Calculated properties

- Si0.5Ge0.5(100)-(2×1), with one H on each dimer atom, Cl atom (in Cl3Ga; bonded to Ga; one of 2 alike) of reacted GaCl3 (inserted into a surface Ge-Si bond), coverage 0.82 per nm²: r²SCAN+rVV10 (remark: one random arrangement of the alloy; other products may be lower) chlorine–gallium bond length 2.15 angstrom, height along the surface normal, measured from the adsorbate-free slab's topmost heavy atom 3.6 angstrom